Calculated properties

According to transition-state theory on rev-vdW-DF2//r2SCAN+rVV10, the reaction SiH2Cl* → SiH* + HCl(g) (elimination from an adsorbed fragment; the group's Cl leaves with one of its own H atoms) at two bonded surface atoms (Ge-SiH2Cl and Ge-H) on otherwise H-covered Si(110) (1.25 nm² cell) (remark: not checked against measurements; the products lie above the transition state) has a log10[k(400 °C)/s⁻¹] of -4.3, a log10[k(600 °C)/s⁻¹] of -0.2, a log10[k(800 °C)/s⁻¹] of 2.4 and a log10[k(1000 °C)/s⁻¹] of 4.2.

According to transition-state theory on HSE06-D3(BJ)//r2SCAN+rVV10, the reaction N-H* + BCl3 → N-BCl2* + HCl (first ligand exchange) on Si(100)-2×1 slab with one NH2 on every dimer atom on one side of the row and one H on every dimer atom on the other (computational cell spanning 1.18 nm^2) (remark: r2SCAN+rVV10 missed its lab check on barriers; the products lie above the transition state) has a log10 surface reaction rate constant (s⁻¹, from the adsorbed state, 100 °C) of 8.7, a log10 surface reaction rate constant (s⁻¹, from the adsorbed state, 200 °C) of 9.5, a log10 surface reaction rate constant (s⁻¹, from the adsorbed state, 300 °C) of 10.0 and a log10 surface reaction rate constant (s⁻¹, from the adsorbed state, 400 °C) of 10.4.

At the transition-state theory on rev-vdW-DF2//r2SCAN+rVV10 level, the etch step *Pt + *Br → PtBr(g) (the Pt is an adatom, and takes Br from the terrace) on Pt(111) with 0.9 Br/nm² on the terrace (in-plane supercell area: 1.07 nm2) (remark: not checked against measurements; another form of the site takes a further ligand with no barrier; its electronic state is in doubt; the products lie above the transition state; the saddle may be that of another motion) shows a lg(k/s⁻¹) for passage over the barrier at 25 °C of 9.4, a lg(k/s⁻¹) for passage over the barrier at 250 °C of 10.8 and a lg(k/s⁻¹) for passage over the barrier at 600 °C of 11.6.

According to transition-state theory on rev-vdW-DF2//r2SCAN+rVV10, the reaction O-H* + O-Zr(NEtMe)3* → (O)2Zr(NEtMe)2* + HNEtMe (later ligand exchange; following O-H* + Zr(NEtMe)4 → O-Zr(NEtMe)3* + HNEtMe; the grafted Zr is bonded to one O of the surface) on a-SiO2 with 4.1 OH/nm² (1.45 nm² simulation cell) (remark: r2SCAN+rVV10 missed its lab check on barriers; may be largely strain; one patch of a glass that a learned potential made) has a log10[k(100 °C)/s⁻¹] of 11.8 and a log10[k(200 °C)/s⁻¹] of 12.0.